transition-state theory on optB88-vdW//r2SCAN+rVV10 run on amorphous HfO2 surface with an OH density of 6.7 nm⁻², reaction HfCl4 → HfCl3* + Cl* at a full inhibitor layer of iodoethane (bound by EtI → C2H5* + I*; 1.7 per nm²), less one molecule per cell,, 1.19 nm² cell, gas at 10 Pa (remark: not checked against measurements; one patch of a glass that a learned potential made; the product can fall back, so it assumes a further step that takes 1 s; with estimated vibrations) finished: log10 of the net rate per site in s⁻¹ at 150 °C, for this reaction in the absence of competing ones = -13.4, log10 of the net rate per site in s⁻¹ at 250 °C, for this reaction in the absence of competing ones = -10.7, log10 of the net rate per site in s⁻¹ at 350 °C, for this reaction in the absence of competing ones = -8.8
HSE06-D3(BJ)//r2SCAN+rVV10 run on SiO2(101) surface (α-cristobalite) bearing 4.9 OH/nm² as single silanols, reaction O-Ru(C5H5)(CO)2* + H2O → O-Ru(OH)(CO)2* + CpH (co-reactant's ligand exchange; following O-H* + RuCpEt(CO)2 → O-Ru(C5H5)(CO)2* + C2H6; the grafted Ru is bonded to one O of the surface), 1.63 nm² cell (remark: not checked against measurements) finished: E_ads of the unreacted molecule (negative = bound) = -0.66 eV, net reaction energy including product desorption, from separated reactants to separated products = 2.46 eV, E(separated products, best site found) − E(separated reactants) = 1.60 eV, reaction energy ΔE, separated reactants → adsorbed products (before desorption) = 0.85 eV, E_des (product) = 1.62 eV
LC-ωPBE-D3(BJ)/SMD//B3LYP-D4 run on silicon nitride wet-etch step in which aqueous H3O⁺ breaks the Si-N bond of the model cluster Si(NH2)(OH)2-NH2 by acid hydrolysis, 3 further explicit waters, etchant at 1 mol/L, associative path (remark: this method missed its lab check; ωB97M-V's Si-N barriers are far below those from measured etch rates) finished: Gibbs free energy of activation ΔG‡ at 25 °C for the greatest climb from the reactants or any previously reached minimum = 35.9 kJ mol⁻¹, log10 k (Eyring, per bond, k in s⁻¹, 25 °C, 1 M etchant) = 6.5
ωB97M-V/SMD//B3LYP-D4 with no outer waters run on the aqueous conversion of [Ni(C4H4O5)(H2O)5] (octahedral, triplet, ligand bound by 1 carboxyl O, protonated at alcohol O) to [Ni(C4H4O5)(H2O)3] (octahedral, triplet, ligand bound by 1 alcohol OH and 2 carboxyl O, protonated at coordinated alcohol O), balanced by liquid water; ligand, in any protonation state: L-malate (remark: not checked against measurements) finished: standard Gibbs energy difference (products − reactants) at 25 °C = -14.8 kJ mol⁻¹
ωB97X-D3(BJ) run on RuHCl(CO)3···SiH3SiH2Cl product complex formed by gas-phase ligand exchange between RuCl2(CO)3 and Si2H6, singlet finished: scissile Ru–Cl bond distance = 2.50 angstrom, Mayer bond order of the Ru–Cl bond broken in the reaction = 0.40, scissile Si–H bond distance = 3.47 angstrom, Mayer bond order of the Si–H bond broken in the reaction = 0.00, Ru–H separation for the bond created by the reaction = 1.60 angstrom, Mayer bond order of the Ru–H bond formed in the reaction = 0.89
PBEsol + transition-state theory with r2SCAN vibrations run on ZrSi2 (Cmcm), Si vacancy (remark: the same calculation in r2SCAN missed its lab check on diffusion in compounds) finished: log10(D_defect,b / cm² s⁻¹) at 300 °C = -15.2
scalar-relativistic PBE0 run on isolated neutral B–Cd diatomic system, lowest electronic state found, relative to the separate atoms (remark: not checked against measurements) finished: interatomic potential energy U(r) at r = 1.5 Å = 5.181 eV, interatomic potential energy U(r) at r = 1.6 Å = 3.324 eV, interatomic potential energy U(r) at r = 1.8 Å = 1.036 eV, interatomic potential energy U(r) at r = 2 Å = 0.016 eV, interatomic potential energy U(r) at r = 2.2 Å = -0.373 eV
RPBE on r2SCAN+rVV10 geometries run on a shorted capacitor of wurtzite GaN (0001) between Ta(110) electrodes, 8 cation planes thick, bcc Ta strained to fit the film, single domain (remark: the same calculation in r2SCAN+rVV10 missed its lab check; an interface reacted; carriers spilled into the film in r2SCAN+rVV10, so barriers and fields reflect a pinned band edge, not the interface; includes any change in the interface's bonding) finished: electron barrier change ΔΦn upon polarization switching (away from the electrode minus toward it) = -1.33 eV
r2SCAN ΔSCF on r2SCAN+rVV10 geometries run on Ru(0001) (clean surface), surface Ru atom (bonded to 9 Ru, and to N of the adsorbate; 0.1 Å above the adsorbate-free surface's top heavy atom; one of 3 alike) beside the adsorbed product of the step Ti(NMe2)3* → Ti(NMe2)2* + NMe2* (earlier: Ti(NMe2)4 dissociates at its bond to NMe2), coverage 0.99 per nm² (remark: its lab check passed, but had no case like this; the product may have lower forms) finished: binding energy of the Ru 3d5/2 photoemission line (zero at the Fermi level, calibrated using one measured line) = 279.84 eV, Ru 3d5/2 binding energy shift relative to the substrate peak = -0.16 eV, initial-state contribution to the Ru 3d5/2 core-level shift relative to the substrate peak = -0.13 eV, final-state contribution to the Ru 3d5/2 core-level shift relative to the substrate peak = -0.03 eV
r2SCAN on r2SCAN+rVV10 geometries run on free-standing ZrO2 slab (parent phase: polar orthorhombic Pca21, orientation: (101), cation layers: 8), polar axis c, with 1 × (O replaced by NH) on each face per 37 Å² cell (remark: not checked against measurements; it may have no barrier to the lower form; sensitive to the arrangement of H; only metastable) finished: difference in vacuum energy level, positively poled face minus negatively poled face = -2.28 eV
r2SCAN+rVV10 run on wurtzite Al0.67Sc0.33N with Zn on 2.08% of the cation sites and Ti on 2.08% of the cation sites, stress-free, one quasi-random Al30Sc16TiZnN48 cell (remark: this method missed its lab check) finished: kt² = 22.6 %
B2GP-PLYP-D3(BJ)//ωB97X-D3(BJ) run on gas-phase ion-pair formation e⁻ + V(O)Me → VO⁺ + CH3⁻ + e⁻ (remark: not checked against measurements) finished: thermodynamic threshold (T = 0 K) = 9.51 eV
DD-PBE0 on HSE06 geometries run on 4H-SiC (P63mc), Mg on the Si site complexed with a vacant Si site (MgSi–VSi), 4H polytype, charge +1, spin 3/2, on the quasi-cubic site of Si and the quasi-cubic site of Si, about C1 symmetry, nucleus: Si with 4 C at 1.86 to 1.88 Å, 1.86 Å from the atom with the most spin (remark: a state with opposed spins is lower; the ground state is unsure) finished: local spin population from Voronoi analysis = 0.016 electrons
ωB97M-V//r2SCAN+rVV10 run on H-terminated Si(110) (one H per top-layer Si atom), reaction Si-H* + AsH3 → Si-AsH2* + H2, 1.25 nm² cell (remark: r2SCAN+rVV10 missed its lab check on barriers) finished: Ea from the adsorbed state = 2.46 eV, transition-state energy relative to the separated reactants = 2.27 eV
scalar-relativistic ωB97M-V run on isolated neutral Mg–Bi diatomic system, lowest electronic state found, classical scattering by the repulsive part of the potential, by centre-of-mass energy (remark: not checked against measurements) finished: elastic momentum-transfer cross section Qm at 100 eV = 4.18 Å², elastic momentum-transfer cross section Qm at 300 eV = 2.53 Å², elastic momentum-transfer cross section Qm at 1000 eV = 1.30 Å², elastic momentum-transfer cross section Qm at 3000 eV = 0.645 Å²
r2SCAN+rVV10 run on SiH2Cl2 adsorbed on bare Cu(100), coverage 0.99 per nm², reacted: split into SiH2Cl (on Cu) and Cl (on Cu), 1 Si-Cl bond opened (remark: this method missed its lab check; other products may be lower) finished: reactive adsorption energy from the gas (negative if exothermic) = -1.81 eV
transition-state theory on r2SCAN+rVV10 run on bare TiN(100), reaction HexSH → C6H13S* + H* (by S-H scission, on the surface's metal atoms; HexSH = hexanethiol), 1.16 nm² cell, gas at 10 Pa (remark: this method missed its lab check on sticking probabilities; a structure isn't fully relaxed; assumes that the H is carried off; crowded by its periodic images; with estimated vibrations) finished: log10 of the net rate per site in s⁻¹ at 150 °C, for this reaction in the absence of competing ones = 4.4, log10 of the net rate per site in s⁻¹ at 250 °C, for this reaction in the absence of competing ones = 4.3, log10 of the net rate per site in s⁻¹ at 350 °C, for this reaction in the absence of competing ones = 4.1, log10 of the net rate per site in s⁻¹ at 450 °C, for this reaction in the absence of competing ones = 3.7
r2SCAN + one-dimensional multiphonon theory with HSE06 coupling run on β-Si3N4, Sb on the N site (SbN), on the N site with 3 Si neighbours at a mean 1.74 Å, net spin 0 μB at charge -2 and 1 μB at charge -3 (remark: it has rearranged away from the named sites; one charge is never the lowest (negative U); the repulsion is overstated; depends on where the coupling is taken; such values missed their lab check badly, and real capture can be far faster) finished: direct multiphonon electron capture cross-section at room temperature, charge state -2 = 2.9e-20 cm²
rev-vdW-DF2 run on B2 ZrZn (remark: not checked against measurements) finished: harmonic-level free energy change on formation from the elements at 200 °C = -0.275 eV per atom, harmonic-level free energy change on formation from the elements at 300 °C = -0.270 eV per atom, harmonic-level free energy change on formation from the elements at 400 °C = -0.265 eV per atom
B3LYP-D4/C-PCM with 12 explicit outer waters run on CrO2F3(OH)²⁻ ion in water solution, octahedral, singlet finished: mean length of the Cr–F bonds = 2.039 angstrom, ⟨r(Cr–O_oxo)⟩ = 1.585 angstrom, average Cr–O distance to the hydroxo ligands = 1.797 angstrom, total number of HBs donated to the outer solvating waters = 1, total number of HBs accepted from the outer solvating waters = 7
scalar-relativistic PBE0 run on isolated neutral H–Bi diatomic system, lowest electronic state found, relative to the separate atoms (remark: not checked against measurements; lacks spin-orbit coupling, which matters here) finished: interatomic potential energy U(r) at r = 0.5 Å = 151.5 eV, interatomic potential energy U(r) at r = 0.6 Å = 87.20 eV, interatomic potential energy U(r) at r = 0.7 Å = 52.61 eV, interatomic potential energy U(r) at r = 0.8 Å = 32.41 eV, interatomic potential energy U(r) at r = 0.9 Å = 19.83 eV, interatomic potential energy U(r) at r = 1 Å = 11.72 eV
HSE06 on r2SCAN+rVV10 geometries run on polar orthorhombic (Pca21) ZrO2 with In on 12.5% of the cation sites and compensating vacancies on 3.12% of the O sites, stress-free, one quasi-random Zr28In4O62 cell, uniform polarization reversal with oxygen crossing the cation planes, through Pbcm (remark: not checked against measurements) finished: switching barrier Eb = 155.8 meV per formula unit
RPBE run on Ta(100) substrate with a pseudomorphic Ir coating (remark: the same calculation in r2SCAN+rVV10 missed its lab check on wetting) finished: differential formation energy per atom of monolayer 1, unstrained bulk metal reference (wetting if negative) = -1.36 eV, differential formation energy per atom of monolayer 2 (reference: unstrained bulk metal) = 0.93 eV, differential formation energy per atom of monolayer 3 (reference: unstrained bulk metal) = 0.36 eV, change in surface free energy from the first ML at 0 K, with the metal chemical potential set to the bulk metal = -1.95 J/m², average energy per atom to desorb the whole first monolayer as free atoms = 7.89 eV, subsurface burial energy of the first monolayer, per atom (negative if burial is favored) = 0.58 eV
B2GP-PLYP-D3(BJ)//ωB97X-D3(BJ) run on the gas-phase dissociative ionization e⁻ + Si(OH)3(OEt) → Si(OH)2(OEt) + OH⁺ + 2 e⁻ (remark: not checked against measurements) finished: thermodynamic threshold (T = 0 K) = 18.75 eV